Simulation summary

MnRh₂Zr [Fm-3m], neutral Zr vacancy, 32-atom host supercell / r2SCAN / average outward breathing displacement of the defect's nearest neighbours: -0.018 Å / largest displacement of a host atom: 0.074 Å
AlAu₃Ca₂Zn₄ [P-4m2], neutral Al on the Au site (5-fold site), 30-atom host supercell / r2SCAN / average outward breathing displacement of the defect's nearest neighbours: -0.033 Å / largest displacement of a host atom: 0.089 Å
C₂Ge₂Si₃Sn [P3m1], neutral Sn vacancy (site 2 of 2), 48-atom host supercell / r2SCAN / average outward breathing displacement of the defect's nearest neighbours: -0.143 Å / largest displacement of a host atom: 2.361 Å
Al₂As₅In₃ [C2/m], neutral As vacancy (site 2 of 3), 30-atom host supercell / r2SCAN / average outward breathing displacement of the defect's nearest neighbours: 0.233 Å / largest displacement of a host atom: 0.302 Å
CaPtPdGa2 [P4/nmm], neutral Ga-on-Pd antisite, 30-atom cell / r2SCAN / average outward breathing displacement of the defect's nearest neighbours: 0.045 Å / largest displacement of a host atom: 0.063 Å
SrCuInS3 [Cmcm], neutral In-on-Sr antisite, 36-atom cell / PBEsol / average outward breathing displacement of the defect's nearest neighbours: 0.004 Å / largest displacement of a host atom: 0.163 Å
CGe₅Si₆ [P1], neutral Ge vacancy (site 3 of 3), 36-atom host supercell / r2SCAN / average outward breathing displacement of the defect's nearest neighbours: -0.582 Å / largest displacement of a host atom: 2.054 Å
TiHfCN [Pmm2], neutral Hf-on-Ti antisite (next to 4 C and 2 N), 32-atom cell / r2SCAN / average outward breathing displacement of the defect's nearest neighbours: 0.032 Å / largest displacement of a host atom: 0.041 Å
Mo3VS5Se3 [P3m1], neutral Se vacancy (site 2 of 3), 36-atom cell / r²SCAN+D3(BJ) / average outward breathing displacement of the defect's nearest neighbours: -0.030 Å / largest displacement of a host atom: 0.049 Å
CaIr₂Si₂Sr [P4mm], neutral Si vacancy (site 1 of 2), 24-atom host supercell / r2SCAN / average outward breathing displacement of the defect's nearest neighbours: -0.001 Å / largest displacement of a host atom: 0.148 Å
AcBeGeH [P3m1], neutral Ge on the Be site, 36-atom host supercell / r2SCAN / average outward breathing displacement of the defect's nearest neighbours: 1.330 Å / largest displacement of a host atom: 1.330 Å
AlGaMn [P4₂/mmc], neutral Ga vacancy, 24-atom host supercell / r2SCAN / average outward breathing displacement of the defect's nearest neighbours: -0.001 Å / largest displacement of a host atom: 0.089 Å
ferroelectric lithium metaniobate, neutral Li on the Nb site, 40-atom host supercell / r2SCAN / average outward breathing displacement of the defect's nearest neighbours: 0.086 Å / largest displacement of a host atom: 0.186 Å
BaOsCoO6 [P312], neutral O vacancy, 27-atom cell / r2SCAN (remark: doubtful) / average outward breathing displacement of the defect's nearest neighbours: 0.198 Å / largest displacement of a host atom: 0.373 Å
HfMoSi4 [P4/mmm], neutral Si vacancy (9-fold site), 24-atom cell / r2SCAN / average outward breathing displacement of the defect's nearest neighbours: -0.013 Å / largest displacement of a host atom: 0.027 Å
O₂ScY [R-3m], neutral Sc vacancy, 28-atom host supercell / r2SCAN / average outward breathing displacement of the defect's nearest neighbours: 0.213 Å / largest displacement of a host atom: 0.213 Å
PrNi4Cd [F-43m], neutral Pr-on-Cd antisite, 24-atom cell / PBEsol / average outward breathing displacement of the defect's nearest neighbours: 0.009 Å / largest displacement of a host atom: 0.073 Å
PdPtSb₂ [P-3m1], neutral Pd on the Sb site, 36-atom host supercell / r2SCAN / average outward breathing displacement of the defect's nearest neighbours: 0.021 Å / largest displacement of a host atom: 0.082 Å
Co₁₂P₇Sc₂ [P-6], neutral Co on the Sc site (12-fold site), 42-atom host supercell / PBEsol (remark: doubtful) / average outward breathing displacement of the defect's nearest neighbours: -0.047 Å / largest displacement of a host atom: 0.116 Å
InGa2AlS6 [C2/c], neutral S vacancy (next to 1 Al, 1 Ga and 1 In), 40-atom cell / r2SCAN / average outward breathing displacement of the defect's nearest neighbours: -0.259 Å / largest displacement of a host atom: 1.335 Å
AgMgPdZr [F-43m], neutral Mg on the Zr site, 32-atom host supercell / r2SCAN / average outward breathing displacement of the defect's nearest neighbours: 0.001 Å / largest displacement of a host atom: 0.075 Å
BiC₄Y₈ [C2/m], neutral C vacancy (site 1 of 2), 26-atom host supercell / r2SCAN / average outward breathing displacement of the defect's nearest neighbours: 0.105 Å / largest displacement of a host atom: 0.209 Å
GaMg₃Ni₂ [Fd-3m], neutral Ga vacancy, 24-atom host supercell / r2SCAN / average outward breathing displacement of the defect's nearest neighbours: -0.005 Å / largest displacement of a host atom: 0.069 Å
AlIn₂N₇Sc₄ [Imm2], neutral N vacancy (site 2 of 7), 28-atom host supercell / r2SCAN / average outward breathing displacement of the defect's nearest neighbours: 0.044 Å / largest displacement of a host atom: 0.109 Å
Cs2NiCl5 [I4mm], neutral Cl vacancy (site 1 of 2), 32-atom cell / r2SCAN / average outward breathing displacement of the defect's nearest neighbours: 0.121 Å / largest displacement of a host atom: 0.151 Å
AsAuCs₂ [Cmcm], neutral As vacancy, 32-atom host supercell / r2SCAN / average outward breathing displacement of the defect's nearest neighbours: -0.156 Å / largest displacement of a host atom: 0.385 Å
CrNi₃ [P6₃/mmc], neutral Ni vacancy, 24-atom host supercell / r2SCAN / average outward breathing displacement of the defect's nearest neighbours: -0.024 Å / largest displacement of a host atom: 0.083 Å
HfS₂SnTe₂ [P3m1], neutral Sn on the Hf site, 24-atom host supercell / r²SCAN+D3(BJ) / average outward breathing displacement of the defect's nearest neighbours: -0.029 Å / largest displacement of a host atom: 0.181 Å
Pb₃Se₃SnTe [Amm2], neutral Te on the Se site (next to 5 Pb and 1 Sn), 32-atom host supercell / r2SCAN / average outward breathing displacement of the defect's nearest neighbours: 0.091 Å
Cu₂MnO₅ [C2/m], neutral Cu vacancy (4-fold site), 32-atom host supercell / r2SCAN / average outward breathing displacement of the defect's nearest neighbours: 0.121 Å / largest displacement of a host atom: 0.263 Å
AgBaF₅ [P-1], neutral F vacancy (site 2 of 5), 28-atom host supercell / r2SCAN / average outward breathing displacement of the defect's nearest neighbours: 0.045 Å / largest displacement of a host atom: 0.265 Å
Al₆CoRu₅ [P4/mmm], neutral Al vacancy (14-fold site), 24-atom host supercell / r2SCAN / average outward breathing displacement of the defect's nearest neighbours: -0.030 Å / largest displacement of a host atom: 0.106 Å